formula & symmetry & case & functional & remark & result \\
\hline
Sr$_3$PbSe$_4$ & #47 & - & DFT-r2SCAN & - & hole mass (harmonic mean over directions) 0.436 m_e \\
SrAgSCl & #129 & +2.4% [001] uniaxial strain, lateral dimensions fixed & DFT-PBEsol & doubtful & mean electronic relative permittivity 5.886; long-wavelength refractive index (mean over directions) 2.426 \\
ScGaN$_2$ & #38 & at the lattice parameters of ScInN$_2$ & PBE0 & - & calculated smallest direct gap 1.753 eV \\
Ga$_2$AlP$_3$ & #119 & +0.75% isotropic strain within the (001) plane & TM & - & calculated smallest direct gap 1.663 eV \\
RbGeO6I & P312 & - & LAK & - & formation energy -1.28 eV per atom \\
L12 CrNi$_3$ & - & - & DFT-PBEsol & - & volume 10.7 Å³ per atom \\
MgHf2Sn & P4/mmm & - & DFT-HSE06 & doubtful: it includes the strain energy of another functional's geometry & formation energy -0.18 eV per atom \\
BaCaZnIn & #216 & - & DFT-PBEsol & - & elastic Debye temperature 195.1 K \\
Na$_2$MgSnBr$_6$ & #146 & - & MACE-MPA-0 (machine-learned potential) & - & formation energy -1.44 eV per atom \\
YCd$_2$SbO$_6$ & #146 & [0001], [11$\bar{2}$0] shear strain component = +0.75% & ωB97X & - & calculated band gap 8.48 eV \\
HgZnSe$_2$ & #8 & under an applied pressure of 2 GPa & GW (G0W0@HSE06) & - & calculated band gap 1.16 eV \\
TaNb2Au6 & R-3m & at 4 GPa & OFR2 & - & volume 16.6 Å³ per atom \\
CsB$_3$S$_5$ & #1 & - & AM05 & - & formation energy -0.77 eV per atom \\
NbZr$_3$CN$_3$ & #25 & - & MS1 & doubtful: the k-mesh, or the interpolation on it, may be too coarse & density of states within about 0.2 eV of the Fermi level 0.324 states/eV per atom \\
Ag4Zn2Si2Se3S5 & P1 & +4.5% uniaxial strain along [100] & DFT-r2SCAN & - & longest distance from Ag to its first shell of neighbours 2.762 Å; mean transverse strain -1.478 % \\
CuRuCo$_4$Ni$_4$ & #10 & - & PBEsol+SOC & - & net magnetic moment 0.91 μB per atom \\
SrClI & #129 & - & DFT-HSE06 & doubtful: it includes the strain energy of another functional's geometry & formation energy -2.32 eV per atom \\
MgZnSe$_2$ & #33 & - & DFT-r2SCAN & - & mean electronic relative permittivity 5.141; long-wavelength refractive index (mean over directions) 2.267 \\
YMgLa$_2$ & #225 & - & optB88-vdW & - & density of states within about 0.2 eV of the Fermi level 1.356 states/eV per atom; mean Fermi velocity 2.881 10⁵ m/s \\
RbVN2 & Fd-3m & - & DFT-PBEsol & - & birefringence (extraordinary less ordinary index) 0.000 \\
Ni$_4$Zn$_3$Al & #139 & under an applied pressure of 7.5 GPa & r2SCAN+rVV10 & - & density of states within about 0.2 eV of the Fermi level 0.317 states/eV per atom \\
bismuth oxyselenide & #139 & - & DFT-HSE06 & - & calculated band gap 1.10 eV \\
YCuP & #187 & - & SevenNet-0 (machine-learned potential) & - & lowest optical phonon at the zone centre (negative if imaginary) 67.00 cm⁻¹ \\
rhombohedral Ag$_{3}$K$_{2}$RbSb$_{2}$ & R$\bar{3}$m, No. 166 & - & DFT-HSE06 & - & calculated smallest direct gap 1.749 eV \\